Crystal; Functional; Remark; Result
ScAlN2(010) [Pmc2_1] [wurtzite (10-10)]/Si(111) [Fd-3m]; r2SCAN+rVV10; -; "interfacial work of separation 2.26 J/m^2; minimum interfacial distance 1.81 Å; interfacial dipole energy -3.04 eV"
Ta3B2(110) [P4/mbm] contact on SiO2(101) [P4_12_12]; r2SCAN+rVV10 with HSE06 band edges; this method failed a lab check: a barrier's change between two metals on one substrate; "electron barrier height 2.27 eV; hole barrier height 5.28 eV"
NaI(110) [Fm-3m]/La2TiO5(001) [Pnma]; r2SCAN+rVV10; -; "interfacial work of separation 0.538 J/m^2; minimum interfacial distance 2.33 Å; interfacial dipole energy 0.556 eV"
F-43m ZnTe(110) on I4/mcm TlInTe2(110); r2SCAN+rVV10 with HSE06 band edges; -; "barrier height for holes going from ZnTe to TlInTe2 -0.214 eV; barrier height for electrons going from TlInTe2 to ZnTe 0.907 eV"
Pt(100) [Fm-3m]/GdInO3(10-10) [P6_3cm]; r2SCAN+rVV10; -; "minimum interfacial distance 2.05 Å; interfacial dipole energy 1.69 eV"
Ag3AsS4(110) [Pmn2_1]/GaN(10-10) [P6_3mc] heterojunction; r2SCAN+rVV10 with HSE06 band edges; -; "barrier height for holes going from Ag3AsS4 to GaN 0.543 eV; barrier height for electrons going from GaN to Ag3AsS4 -1.07 eV"
Pb(100)/ZrS2 monolayer contact; r2SCAN+rVV10 with HSE06 band edges; this method failed a lab check: a barrier's change between two contacts, against spectra; "electron barrier height 0.299 eV; hole barrier height 1.69 eV"
LuIr2(110) [Fd-3m]/ZrO2(110) [Pca2_1], fit 2; r2SCAN+rVV10; -; "minimum interfacial distance 2.18 Å; interfacial dipole energy 1.41 eV"